When YGa2 (space group P6/mmm) (+2.4% biaxial strain in the (0001) plane) is calculated with DFT (PBEsol) (remark: without LO-TO splitting), the top zone-centre optical mode is 251 cm^-1. When 2H-Ag is calculated with DFT (r2SCAN) (remark: without LO-TO splitting), the top zone-centre optical mode is 166 cm^-1.